DFT results

| formula | symmetry | system | functional | remark | m_h* (harmonic average over directions) [mₑ] |
|---|---|---|---|---|---|
| ordered NaMgSb0.5As0.5 | P4/nmm | superlattice with a 2 + 2 repeat | BEEF-vdW | - | 0.467 |
| Mg3Sn2ZnO6 | Pm | - | mTASK | - | 1.926 |
| Cs2TeBr3Cl3 | Cm | - | r2SCAN+rVV10 | - | 1.407 |
| Mg2AuGaSe4 | I-42m | - | MS1 | doubtful | 0.601 |